| Crystal | Space group | System | Functional | Remark | Result |
|---|---|---|---|---|---|
| AlIr | Pm-3m, No. 221 | unsupported (110) film with a thickness of 1.06 nm, made, 5 layers of atoms, upper face decorated with ordered oxygen adatoms (7.9 nm⁻²), J ∥ [1-10], T = 300 K | PBEsol on rescaled r2SCAN geometries | not checked against measurements | ballistic electrical conductance per unit width with a rigid -0.2 eV shift of the Fermi level 3.95 G₀/nm; ballistic electrical conductance per unit width with a rigid -0.1 eV shift of the Fermi level 4.07 G₀/nm; ballistic electrical conductance per unit width with a rigid +0.1 eV shift of the Fermi level 3.90 G₀/nm; ballistic electrical conductance per unit width with a rigid +0.2 eV shift of the Fermi level 3.82 G₀/nm |
| solid Ru(C14H16) (C14H16 has SMILES CC(CCc1ccc[cH-]1)c1ccc[cH-]1) | - | molecular crystal, space group P21/c, Z = 4 in the primitive cell, hypothetical structure based on the Fe analogue | rev-vdW-DF2 | - | average ruthenium–carbon bond length 2.176 Å; shortest intermolecular C···H distance 2.56 Å; smallest intermolecular H–H separation 2.20 Å; smallest intermolecular C–C separation 3.59 Å; shortest intermolecular Ru···C distance 4.03 Å |